Calculations on PbSi5Ge4C2 (space group Cm, no. 8) (+1.5% biaxial strain in the (001) plane, other dimensions held) with SCAN yield a D(E) averaged from about 0.4 eV below to about 0.4 eV above EF of 0.093 states/eV per atom. With rSCAN, we obtain for Hf2Se3Te (space group P-3m1) a D(E) averaged from about 0.4 eV below to about 0.4 eV above EF of 0.142 states/eV per atom.